{"compound": "heterostructure of monolayer PtS2 on polar monolayer α-In2Se3", "system": "2×2 on √3×√3 cells, rotated by 30°, the polar layer strained to fit, the polar layer's dipole away from PtS2, which lies on its sixfold side", "method": "r²SCAN+rVV10", "remark": "not checked against measurements", "interlayer binding energy Eb [meV/Å²]": 13.60, "vdW gap d_vdW (atomic plane to atomic plane) [Å]": 3.340, "electrostatic potential offset of the upper vacuum from the lower vacuum [V]": -1.372, "electron transfer to PtS2 from the polar layer [×10¹² cm⁻²]": 1.29}